crystal & space group & system & functional & remark & result \\
\hline
K2NiPbN6O12 & Fm-3 & neutral O vacancy, 44-atom cell & r2SCAN+rVV10 & - & net spin moment of the cell 4 μB; largest spin moment on one atom 1.508 μB \\
Ru2Cl5I & Amm2 & Mn substituting for Ru, 1 in 8 & rVV10 & doubtful & net spin moment of the cell 2.245 μB \\
Rb2KNiF6 & Fm-3m & neutral K vacancy, 40-atom cell & HISS & - & net spin moment of the cell 3 μB; largest spin moment on one atom 0.864 μB \\
orthorhombic CuGeO3 & Pmma & Sb substituting for Ge, 12.5% Sb & r2SCAN+D3(BJ) & not the ground state & net spin moment of the cell 7 μB; largest spin moment on one atom 0.705 μB \\
LiSnBr3 & P-1, triclinic & selenium substituting for bromine (next to 1 Li), 1-in-18 replacement & r2SCAN & - & net spin moment of the cell 1 μB; largest spin moment on one atom 0.250 μB \\
Ti3Si5C8 & Pm, monoclinic & aluminum substituting for silicon (site 4 of 5), 1-in-10 replacement & vdW-DF & - & net spin moment of the cell 0.991 μB; largest spin moment on one atom 0.202 μB \\
6H-ZnS & P63mc & Pd substituting for Zn (site 3 of 3), 1 in 18 & r2SCAN & doubtful: the moment doesn't fit the electron count, so bands are partly filled on this k-mesh & net spin moment of the cell 1.75 μB; largest spin moment on one atom 0.783 μB \\
Y3MnAlS7 & P63 & Bi substituting for S (site 3 of 3), 1 in 14 & PBEsol+SOC & not the ground state & net spin moment of the cell 8.984 μB; largest spin moment on one atom 3.970 μB; largest orbital moment on one atom, in size 0.058 μB \\
TiGeO4 & Pmc2_1, orthorhombic & nitrogen substituting for oxygen (next to 2 Ge and 1 Ti), 1-in-16 replacement & vdW-DF2 & - & net spin moment of the cell 1 μB; largest spin moment on one atom 0.535 μB \\
SrGeP2O8 & C2/c & neutral P interstitial, 48-atom cell & r2SCAN+D3(BJ) & - & net spin moment of the cell 1 μB; largest spin moment on one atom 0.170 μB \\
tetragonal strontium titanium trioxide & I4/mcm, tetragonal & yttrium substituting for titanium, 1-in-8 replacement & HSE06 & doubtful & net spin moment of the cell 0.999 μB \\
Hf2Sn2S7Se & Pm & Bi substituting for Sn (next to 4 S and 2 Se), 1 in 4 & LDA & doubtful & net spin moment of the cell 0.012 μB; largest spin moment on one atom 0.001 μB \\
Ruddlesden-Popper dibarium stannate & I4/mmm, tetragonal & copper substituting for tin, 1-in-5 replacement & r2SCAN & - & net spin moment of the cell 1 μB; largest spin moment on one atom 0.481 μB \\
FeAlF6 & P-31c, trigonal & neutral iron-on-aluminum antisite defect, 48-site supercell & r2SCAN & doubtful: two programs disagree under PBEsol & net spin moment of the cell 35 μB \\
La2CrIr3P4 & P-4m2 & neutral La vacancy, 30-atom cell & HSE06 & not the ground state; doubtful & net spin moment of the cell 8.262 μB \\
gamma-InSe & R3m & Ta substituting for Se (site 2 of 2), 1 in 14 & rVV10 & doubtful: the moment doesn't fit the electron count, so bands are partly filled on this k-mesh & net spin moment of the cell 0.750 μB; largest spin moment on one atom 0.256 μB \\
La2YScO6 & Pm & Sr substituting for La (site 2 of 2), 1 in 8 & MS1 & - & net spin moment of the cell 1 μB; largest spin moment on one atom 0.109 μB \\
Pt2Ni3Cu5 & P-6m2 & Au substituting for Ni (site 2 of 2), 16.7% Au & LDA & doubtful & net spin moment of the cell 0.015 μB \\
BaTiN2 & P4/nmm, tetragonal & neutral nitrogen vacancy (4-fold site), 32-site supercell & optB88-vdW & doubtful & net spin moment of the cell 0.110 μB; largest spin moment on one atom 0.014 μB \\
Ge2As2Te5 & P-3m1 & W substituting for As, 1 in 8 & HLE17 & - & net spin moment of the cell 3 μB; largest spin moment on one atom 2.297 μB \\
barite-type barium chromate(VI) & - & vanadium substituting for chromium, 1-in-8 replacement & PBEsol & - & net spin moment of the cell 1 μB; largest spin moment on one atom 0.236 μB \\
potassium metaniobate & Pm, monoclinic & zirconium substituting for potassium, 1-in-6 replacement & PBEsol & doubtful: the moment doesn't fit the electron count, so bands are partly filled on this k-mesh & net spin moment of the cell 0.651 μB; largest spin moment on one atom 0.059 μB \\
InGa5P6 & Pmm2 & neutral P vacancy (site 1 of 4), 24-atom cell & PBEsol & doubtful & net spin moment of the cell 0.196 μB; largest spin moment on one atom 0.015 μB \\
CaInAlF6 & P312, trigonal & sodium substituting for calcium, 1-in-6 replacement & PBEsol & doubtful: the moment doesn't fit the electron count, so bands are partly filled on this k-mesh & net spin moment of the cell 0.767 μB; largest spin moment on one atom 0.048 μB \\